Within CCSD(T)//ωB97X-D3(BJ), the gas-phase dissociative electron attachment e⁻ + BF(NH2) → BF + NH2⁻ (remark: not checked against measurements) is found to have a thermodynamic threshold energy at 0 K of 2.49 eV.
the reaction WO$_2$I$_2$(g) + e⁻ → WO$_2$I(g) + I⁻(g) was studied in r2SCAN-D4//ωB97X-D3(BJ) (remark: not checked against measurements), where its thermodynamic threshold energy at 0 K equals 0.33 eV.